{"compound": "beta-MgCl2", "space_group": "P-3m1", "method": "hybrid DFT (HSE06)", "theoretical minimum direct band gap [eV]": 6.95, "theoretical band-gap energy (incl. SOC) [eV]": 6.94, "expt.": "MgCl2 (R-3m): band gap 9.2 eV"}